N on O's site in amorphous In-Ga-Zn oxide (In:Ga:Zn = 3:1:2), charge 0, with N bonded to Ga at 1.95 Å, Zn at 1.96 Å, Zn at 2.06 Å, In at 2.22 Å / r²SCAN (remark: a learned potential made the glass) / net charge on that N (Bader partitioning): -1.22 e
nitrogen-on-oxygen substitutional defect in amorphous indium-gallium-zinc oxide (In:Ga:Zn molar ratio of 2:1:3), defect charge 0, two Zn–N bonds of 1.89 and 1.93 Å and one In–N bond of 2.10 Å / r²SCAN (remark: a learned potential made the glass) / net charge on that N (Bader partitioning): -1.11 e
single N-for-O substitution in amorphous-phase Ga₂O₃, q = 0, N bound to Ga (1.94 Å), Ga (1.95 Å) and Ga (1.97 Å) / r²SCAN (remark: a learned potential made the glass) / net charge on that N (Bader partitioning): -1.22 e
N dopant at the O site of amorphous In-Zn-O with cation ratio In:Zn = 1:5, charge 0, with N bonded to Zn at 1.93 Å, Zn at 1.94 Å, Zn at 1.94 Å, Zn at 1.97 Å / r²SCAN (remark: a learned potential made the glass) / net charge on that N (Bader partitioning): -1.30 e
nitrogen-on-oxygen substitutional defect in amorphous indium-gallium-zinc oxide (In:Ga:Zn molar ratio of 10:1:1), charge 0, with N bonded to In at 2.14 Å, In at 2.15 Å, In at 2.25 Å, In at 2.28 Å / r²SCAN (remark: a learned potential made the glass) / net charge on that N (Bader partitioning): -1.24 e
nitrogen-on-oxygen substitutional defect in amorphous indium-gallium-zinc oxide (In:Ga:Zn molar ratio of 3:1:1), charge 0, with N bonded to Zn at 2.02 Å, In at 2.19 Å, In at 2.19 Å, In at 2.24 Å / r²SCAN (remark: a learned potential made the glass) / net charge on that N (Bader partitioning): -1.22 e
nitrogen-on-oxygen substitutional defect in amorphous indium-gallium-zinc oxide (In:Ga:Zn molar ratio of 1:4:1), q = 0, N bound to Ga (1.85 Å), Ga (1.93 Å) and Ga (1.97 Å) / r²SCAN (remark: a learned potential made the glass) / net charge on that N (Bader partitioning): -1.19 e
single N-for-O substitution in amorphous-phase InGaZnO₄, 0 charge state, N coordinated to one Zn at 1.95 Å and two Ga at 1.99 and 2.03 Å / r²SCAN (remark: a learned potential made the glass) / net charge on that N (Bader partitioning): -1.14 e
nitrogen-on-oxygen substitutional defect in amorphous indium-gallium-zinc oxide (In:Ga:Zn molar ratio of 5:1:3), charge 0, with N bonded to Ga at 1.85 Å, Zn at 1.88 Å, In at 2.14 Å / r²SCAN (remark: a learned potential made the glass) / net charge on that N (Bader partitioning): -1.17 e
N on O's site in amorphous In2O3, charge 0, with N bonded to In at 2.11 Å, In at 2.24 Å, In at 2.27 Å, In at 2.38 Å / r²SCAN (remark: a learned potential made the glass) / net charge on that N (Bader partitioning): -1.15 e
N dopant at the O site of amorphous Ga-Zn-O with cation ratio Ga:Zn = 2:1, defect charge 0, two Ga–N bonds of 1.86 and 1.91 Å and one Zn–N bond of 1.92 Å / r²SCAN (remark: a learned potential made the glass) / net charge on that N (Bader partitioning): -1.20 e
nitrogen-on-oxygen substitutional defect in amorphous indium-gallium-zinc oxide (In:Ga:Zn molar ratio of 1:3:2), q = 0, N bound to Ga (1.92 Å), Ga (1.97 Å) and Ga (2.11 Å) / r²SCAN (remark: a learned potential made the glass) / net charge on that N (Bader partitioning): -1.24 e
N on O's site in amorphous Ga-Zn oxide (Ga:Zn = 1:5), charge 0, with N bonded to Zn at 1.87 Å, Zn at 2.10 Å, Zn at 2.11 Å, Zn at 2.13 Å / r²SCAN (remark: a learned potential made the glass) / net charge on that N (Bader partitioning): -1.12 e
N dopant at the O site of amorphous In-Ga-O with cation ratio In:Ga = 1:2, defect charge 0, two Ga–N bonds of 1.93 and 1.94 Å and one In–N bond of 2.19 Å / r²SCAN (remark: a learned potential made the glass) / net charge on that N (Bader partitioning): -1.15 e
N dopant at the O site of amorphous In-Ga-O with cation ratio In:Ga = 2:1, defect charge 0, two Ga–N bonds of 1.91 and 1.93 Å and one In–N bond of 2.23 Å / r²SCAN (remark: a learned potential made the glass) / net charge on that N (Bader partitioning): -1.19 e
nitrogen-on-oxygen substitutional defect in amorphous indium-gallium-zinc oxide (In:Ga:Zn molar ratio of 3:2:1), 0 charge state, N coordinated to one Zn at 1.98 Å and two In at 2.10 and 2.15 Å / r²SCAN (remark: a learned potential made the glass) / net charge on that N (Bader partitioning): -1.06 e
nitrogen-on-oxygen substitutional defect in amorphous indium-gallium-zinc oxide (In:Ga:Zn molar ratio of 2:3:1), 0 charge state, N coordinated to one Ga at 1.94 Å and two In at 2.13 and 2.25 Å / r²SCAN (remark: a learned potential made the glass) / net charge on that N (Bader partitioning): -1.18 e
N dopant at the O site of amorphous Ga-Zn-O with cation ratio Ga:Zn = 5:1, q = 0, N bound to Ga (1.86 Å), Ga (1.90 Å) and Ga (1.98 Å) / r²SCAN (remark: a learned potential made the glass) / net charge on that N (Bader partitioning): -1.18 e
N dopant at the O site of amorphous Ga-Zn-O with cation ratio Ga:Zn = 1:1, q = 0, N bound to Ga (1.92 Å), Ga (1.93 Å) and Ga (1.99 Å) / r²SCAN (remark: a learned potential made the glass) / net charge on that N (Bader partitioning): -1.17 e
nitrogen-on-oxygen substitutional defect in amorphous indium-gallium-zinc oxide (In:Ga:Zn molar ratio of 4:1:1), charge 0, with N bonded to In at 2.12 Å, In at 2.14 Å, In at 2.18 Å, In at 2.27 Å / r²SCAN (remark: a learned potential made the glass) / net charge on that N (Bader partitioning): -1.23 e
N on O's site in amorphous In-Ga-Zn oxide (In:Ga:Zn = 2:1:2), charge 0, with N bonded to Ga at 1.93 Å, In at 2.11 Å, In at 2.16 Å / r²SCAN (remark: a learned potential made the glass) / net charge on that N (Bader partitioning): -1.12 e
N on O's site in amorphous In-Ga oxide (In:Ga = 1:1), charge 0, with N bonded to Ga at 1.89 Å, Ga at 1.93 Å, Ga at 2.00 Å / r²SCAN (remark: a learned potential made the glass) / net charge on that N (Bader partitioning): -1.17 e
N dopant at the O site of amorphous In-Ga-O with cation ratio In:Ga = 3:1, charge 0, with N bonded to Ga at 1.98 Å, In at 2.16 Å, In at 2.26 Å, In at 2.64 Å / r²SCAN (remark: a learned potential made the glass) / net charge on that N (Bader partitioning): -1.21 e
N on O's site in amorphous In-Zn oxide (In:Zn = 1:2), charge 0, with N bonded to Zn at 1.88 Å, Zn at 1.89 Å, Zn at 1.92 Å / r²SCAN (remark: a learned potential made the glass) / net charge on that N (Bader partitioning): -1.14 e